Crystal & Symmetry & Case & Functional & Remark & Result \\
\hline
Cu$_7$S$_5$SeTe & R3m & - & PET-OMat-S (machine-learned potential) & - & shear modulus (Hill average) 11.66 GPa; Young's modulus (Hill average) 33.30 GPa; elastic constant C11 86.89 GPa; elastic constant C12 69.59 GPa; elastic constant C13 65.71 GPa; elastic constant C33 117.3 GPa \\
FeLiC$_2$O$_6$ & R$\bar{3}$ & - & PET-OMat-S (machine-learned potential) & not the ground state & shear modulus (Hill average) 41.88 GPa; Young's modulus (Hill average) 105.1 GPa; elastic constant C11 198.4 GPa; elastic constant C12 44.97 GPa; elastic constant C13 22.61 GPa; elastic constant C33 103.7 GPa \\
Sn$_4$AuCo$_2$ & R$\bar{3}$m & - & PET-OMat-S (machine-learned potential) & - & shear modulus (Hill average) 37.64 GPa; Young's modulus (Hill average) 99.52 GPa; elastic constant C11 134.7 GPa; elastic constant C12 72.33 GPa; elastic constant C13 65.85 GPa; elastic constant C33 163.3 GPa \\
Ba2HfOS3 & Immm & - & SevenNet-0+D3(BJ) (machine-learned potential) & - & shear modulus (Hill average) 34.53 GPa; Young's modulus (Hill average) 89.94 GPa; Poisson's ratio (Hill average) 0.302; longitudinal speed of sound in a polycrystal 4.647 km/s; transverse speed of sound in a polycrystal 2.473 km/s; elastic Debye temperature 286.2 K \\
Sc3Ti5C8 & R-3m & - & PET-OMat-S (machine-learned potential) & - & shear modulus (Hill average) 118.6 GPa; Young's modulus (Hill average) 297.5 GPa; elastic constant C11 353.0 GPa; elastic constant C12 125.9 GPa; elastic constant C13 126.7 GPa; elastic constant C33 351.3 GPa \\
NbRu3 & P63/mmc & - & PET-OMAD-S (machine-learned potential) & - & shear modulus (Hill average) 75.81 GPa; Young's modulus (Hill average) 207.8 GPa; elastic constant C11 354.8 GPa; elastic constant C12 262.9 GPa; elastic constant C13 178.8 GPa; elastic constant C33 454.8 GPa \\
Au$_2$PdMg$_4$ & R$\bar{3}$m & - & PET-OMat-S (machine-learned potential) & - & shear modulus (Hill average) 29.69 GPa; Young's modulus (Hill average) 77.72 GPa; elastic constant C11 109.0 GPa; elastic constant C12 54.64 GPa; elastic constant C13 43.83 GPa; elastic constant C33 108.2 GPa \\
CuPt$_4$Ir$_3$ & P4/mmm & keeping the Co$_3$Pt$_4$Cu lattice & MACE-MPA-0 (machine-learned potential) & - & shear modulus (Hill average) 162.0 GPa; Young's modulus (Hill average) 433.6 GPa; elastic constant C11 676.3 GPa; elastic constant C12 289.0 GPa; elastic constant C13 375.1 GPa; elastic constant C33 585.7 GPa \\
AlCu$_2$Nb & P4/mmm & - & r2SCAN & - & shear modulus (Hill average) 65.66 GPa; Young's modulus (Hill average) 173.2 GPa; elastic constant C11 203.4 GPa; elastic constant C12 143.3 GPa; elastic constant C13 135.8 GPa; elastic constant C33 197.8 GPa \\
Pt$_{14}$VTi & Imm2 & - & SevenNet-0 (machine-learned potential) & - & shear modulus (Hill average) 44.53 GPa; Young's modulus (Hill average) 126.0 GPa; Poisson's ratio (Hill average) 0.415; longitudinal speed of sound in a polycrystal 4.029 km/s; transverse speed of sound in a polycrystal 1.533 km/s; elastic Debye temperature 207.7 K \\
Pt$_7$Nb$_6$ & R$\bar{3}$m & - & PET-OMat-S (machine-learned potential) & - & shear modulus (Hill average) 77.95 GPa; Young's modulus (Hill average) 208.8 GPa; elastic constant C11 382.8 GPa; elastic constant C12 158.9 GPa; elastic constant C13 119.0 GPa; elastic constant C33 393.7 GPa \\
Cu$_5$Sc & F$\bar{4}$3m & - & PET-MAD-S 1.6 (machine-learned potential) & - & shear modulus (Hill average) 54.00 GPa; Young's modulus (Hill average) 139.9 GPa; elastic constant C11 171.7 GPa; elastic constant C12 85.06 GPa; elastic constant C44 62.56 GPa; Poisson's ratio (Hill average) 0.295 \\
NbAl$_3$O$_7$ & Pnma & - & r2SCAN & doubtful: the cell is unstable against strain in DFT & shear modulus (Hill average) 23.07 GPa; Young's modulus (Hill average) 61.18 GPa; Poisson's ratio (Hill average) 0.326; longitudinal speed of sound in a polycrystal 5.129 km/s; transverse speed of sound in a polycrystal 2.606 km/s; elastic Debye temperature 372.7 K \\
AlCr$_2$YO$_6$ & R3 & - & MACE-MPA-0+D3(BJ) (machine-learned potential) & - & shear modulus (Hill average) 84.94 GPa; Young's modulus (Hill average) 223.0 GPa; elastic constant C11 325.7 GPa; elastic constant C12 166.9 GPa; elastic constant C13 132.0 GPa; elastic constant C33 283.0 GPa \\
Cu2HgSiS2TeSe & P1 & - & PET-OMAD-S (machine-learned potential) & - & shear modulus (Hill average) 24.92 GPa; Young's modulus (Hill average) 66.51 GPa; Poisson's ratio (Hill average) 0.335; longitudinal speed of sound in a polycrystal 4.069 km/s; transverse speed of sound in a polycrystal 2.029 km/s; elastic Debye temperature 243.8 K \\
MgTiTe2 & P63/mmc & - & r2SCAN & - & shear modulus (Hill average) 37.80 GPa; Young's modulus (Hill average) 95.10 GPa; elastic constant C11 104.8 GPa; elastic constant C12 36.63 GPa; elastic constant C13 45.86 GPa; elastic constant C33 127.8 GPa \\
Mg$_2$Cd$_3$SSe$_4$ & R3m & - & MACE-MPA-0 (machine-learned potential) & - & shear modulus (Hill average) 15.06 GPa; Young's modulus (Hill average) 40.57 GPa; elastic constant C11 69.94 GPa; elastic constant C12 34.36 GPa; elastic constant C13 29.12 GPa; elastic constant C33 73.82 GPa \\
Ge$_4$S$_2$SeTe & R3m & - & PET-OMat-S (machine-learned potential) & - & shear modulus (Hill average) 18.79 GPa; Young's modulus (Hill average) 47.66 GPa; elastic constant C11 78.78 GPa; elastic constant C12 24.95 GPa; elastic constant C13 25.47 GPa; elastic constant C33 31.86 GPa \\
Y$_3$O$_2$ & R$\bar{3}$m & keeping the Y$_3$N$_2$ lattice & r2SCAN & - & shear modulus (Hill average) 46.33 GPa; Young's modulus (Hill average) 116.8 GPa; elastic constant C11 158.5 GPa; elastic constant C12 62.04 GPa; elastic constant C13 40.36 GPa; elastic constant C33 134.6 GPa \\
Tl$_2$S & P$\bar{3}$m1 & keeping the Tl$_2$Se lattice & r2SCAN & - & shear modulus (Hill average) 6.83 GPa; Young's modulus (Hill average) 17.21 GPa; elastic constant C11 28.80 GPa; elastic constant C12 10.49 GPa; elastic constant C13 9.30 GPa \\
NbZr$_4$N$_4$ & I4/m & keeping the Ti$_4$NbN$_4$ lattice & MACE-MPA-0 (machine-learned potential) & - & shear modulus (Hill average) 172.0 GPa; Young's modulus (Hill average) 463.1 GPa; elastic constant C11 770.0 GPa; elastic constant C12 362.9 GPa; elastic constant C13 300.6 GPa; elastic constant C33 1085 GPa \\
wurtzite-derived Mg$_2$PN$_3$ & - & - & PET-MAD-S 1.6 (machine-learned potential) & - & shear modulus (Hill average) 90.83 GPa; Young's modulus (Hill average) 227.5 GPa; Poisson's ratio (Hill average) 0.252; longitudinal speed of sound in a polycrystal 9.376 km/s; transverse speed of sound in a polycrystal 5.396 km/s; elastic Debye temperature 807.4 K \\
ScLuSi & I4/mmm & - & MACE-MPA-0 (machine-learned potential) & - & shear modulus (Hill average) 48.62 GPa; Young's modulus (Hill average) 119.8 GPa; elastic constant C11 121.0 GPa; elastic constant C12 59.18 GPa; elastic constant C13 35.97 GPa; elastic constant C33 166.6 GPa \\
Zn$_3$Mg$_3$Se$_5$Te & P3m1 & - & PET-OMat-S (machine-learned potential) & - & shear modulus (Hill average) 19.10 GPa; Young's modulus (Hill average) 50.41 GPa; elastic constant C11 74.08 GPa; elastic constant C12 36.91 GPa; elastic constant C13 28.89 GPa; elastic constant C33 82.28 GPa \\
Ca$_4$SbBr$_5$ & C2/m & - & SevenNet-l3i5 (machine-learned potential) & - & shear modulus (Hill average) 6.26 GPa; Young's modulus (Hill average) 16.13 GPa; Poisson's ratio (Hill average) 0.288; longitudinal speed of sound in a polycrystal 2.534 km/s; transverse speed of sound in a polycrystal 1.382 km/s; elastic Debye temperature 140.9 K \\
Ba4Au2AsP & P2/m & - & PBEsol & - & shear modulus (Hill average) 14.32 GPa; Young's modulus (Hill average) 36.91 GPa; Poisson's ratio (Hill average) 0.289; longitudinal speed of sound in a polycrystal 2.794 km/s; transverse speed of sound in a polycrystal 1.523 km/s \\
LuOF & R$\bar{3}$m & keeping the DyOF lattice & MACE-MPA-0 (machine-learned potential) & - & shear modulus (Hill average) 48.99 GPa; Young's modulus (Hill average) 124.0 GPa; elastic constant C11 186.2 GPa; elastic constant C12 65.24 GPa; elastic constant C13 65.36 GPa; elastic constant C33 87.41 GPa \\
Co6PtNi5 & Immm & - & MACE-MPA-0 (machine-learned potential) & - & shear modulus (Hill average) 113.5 GPa; Young's modulus (Hill average) 291.4 GPa; Poisson's ratio (Hill average) 0.283; longitudinal speed of sound in a polycrystal 6.070 km/s; transverse speed of sound in a polycrystal 3.338 km/s; elastic Debye temperature 491.7 K \\
HgMg$_2$Se$_2$Te & Cm & - & r2SCAN & - & shear modulus (Hill average) 15.26 GPa; Young's modulus (Hill average) 41.16 GPa; Poisson's ratio (Hill average) 0.349; longitudinal speed of sound in a polycrystal 3.619 km/s; transverse speed of sound in a polycrystal 1.744 km/s \\
Bi$_2$Cd$_3$S$_2$Cl$_8$ & C2/m & - & SevenNet-l3i5+D3(BJ) (machine-learned potential) & - & shear modulus (Hill average) 10.44 GPa; Young's modulus (Hill average) 28.22 GPa; Poisson's ratio (Hill average) 0.351; longitudinal speed of sound in a polycrystal 3.130 km/s; transverse speed of sound in a polycrystal 1.498 km/s; elastic Debye temperature 168.8 K \\
CsLiGeF6 & P312 & - & PBEsol+D3 & - & shear modulus (Hill average) 12.97 GPa; Young's modulus (Hill average) 34.52 GPa; elastic constant C11 51.51 GPa; elastic constant C12 25.01 GPa; elastic constant C13 23.40 GPa \\
SnCdGe$_2$P$_3$As & P1 & - & MACE-MPA-0 (machine-learned potential) & - & shear modulus (Hill average) 14.34 GPa; Young's modulus (Hill average) 38.32 GPa; Poisson's ratio (Hill average) 0.336; longitudinal speed of sound in a polycrystal 3.501 km/s; transverse speed of sound in a polycrystal 1.738 km/s; elastic Debye temperature 201.9 K \\